First-principles data

HSE gives a neutral In-on-La antisite defect in La2Pd4InAl3 in C222 (pure-element reservoirs, 30-atom supercell) (remark: doubtful: it includes the strain energy of another functional's geometry) a defect formation enthalpy ΔHf of 2.29 eV. PBEsol+DMFT predicts that NiAuSn8Sb10 in Cmmm has a maximum long-time d-shell magnetic moment in the paramagnetic phase of 0.120 μ_B, a maximum instantaneous local moment of a d shell of 0.986 μ_B and a mass enhancement m*/m of 1.055. PET-OMat-S (machine-learned potential) predicts that Cu4AlInS6 in Cm has a bulk modulus B of 73 GPa. r²SCAN gives Ga2Sn2Bi(101) surface in I4/mmm (11.2 Å thick film) a surface energy per unit area of 0.33 J/m^2. HSE predicts that a (0001) film of Ca2Mg4Zn (about 15 Å thick (on the ordered crystal's own axes), with Ag for the outermost Mg) has a computed band-gap energy of 0.00 eV. r²SCAN predicts that substitutional Au on the Zn site (site 1 of 2) in MgZn2Te3 in P2_1 (site fraction 1/8) has a length of lattice vector a of 6.174 Å, a length of lattice vector b of 6.213 Å, a c-axis lattice parameter of 9.996 Å, a mean dopant–neighbour distance over the 4 closest atoms of 2.734 Å and a per-atom volume change ΔV/V0 of 0.420 %. r2SCAN+D3(BJ) gives a 2D slab of TaMoTe4 in Pmn2_1 (1-layer-thick film) a heat of formation of -0.24 eV atom⁻¹. r2SCAN+rVV10 gives Cd substituting for Zn in ZnBi2MnO6 in R3 (1 in 4) a cell spin magnetic moment of 12 μ_B and a largest on-site spin moment of 2.608 μ_B. rMS-RPBEl gives Zn8AgSe9 in R3m (widely separated impurity pair) a computed widest band gap in the vicinity of the Fermi level of 1.423 eV and a computed E_LUMO − E_HOMO of 0.000 eV. HSE03+SOC gives the (10-10) surface of KRhTe2 in P-3m1 (17.7 Å film) (remark: doubtful: it includes the strain energy of another functional's geometry) a surface energy per unit area of 0.38 J/m^2. rev-vdW-DF2+U predicts that Sc substituting for V in wolframite-type InVO4 in P2/c (1 in 4) (remark: doubtful) has a computed widest band gap in the vicinity of the Fermi level of 2.021 eV. GGA-PBEsol gives Li substituting for Mg (next to 1 Au, 8 Mg and 3 Pt) in Mg7Pt2Au2 in Imm2 (7.14% Li) a mean density of states in a window of roughly ±0.4 eV centred on EF of 0.337 states/eV per atom.